With r²SCAN+rVV10, we obtain for the reaction O-H* + Hf(MeCp)2Me(OMe) → O-Hf(MeCp)2Me* + MeOH (Hf(MeCp)2Me(OMe) = methoxo(methyl)bis(methylcyclopentadienyl)hafnium) at a full inhibitor layer of ethanol (bound by EtOH + OH* → C2H5O* + H2O; 5.9 per nm²) on OH-terminated amorphous HfO2 (6.7 OH nm⁻²) (A = 1.19 nm² per cell) (remark: a surface atom is drawn up, over an unknown barrier; an unconfirmed saddle; one patch of a glass that a learned potential made) a shorter reacting H-O distance at the transition state of 1.18 Å, a reacting H-O distance at the transition state (longer of two) of 1.22 Å, a shorter reacting Hf-O distance at the transition state of 2.19 Å and a reacting Hf-O distance at the transition state (longer of two) of 2.33 Å.

With transition-state theory on HSE06-D3(BJ)//r²SCAN+rVV10, we obtain for the reaction C8H11O2Si* + H2O → C8H12O3Si + H* at a full inhibitor layer of trimethoxy(phenyl)silane (bound by SiPh(OMe)3 + H* → SiC8H11O2* + CH4O; 2.1 per nm²) on OH-terminated amorphous SiO2 (4.1 OH nm⁻²) (at a gas pressure of 10 Pa, in a 1.45 nm² simulation cell) (remark: r2SCAN+rVV10 missed its lab check on layers' densities and losses; one patch of a glass that a learned potential made; the slab has a lower form) a kB T² d ln k_des/dT for the gaseous product at 250 °C of 0.89 eV and a log10(k_des/s⁻¹) of the gaseous product at 250 °C of 10.4.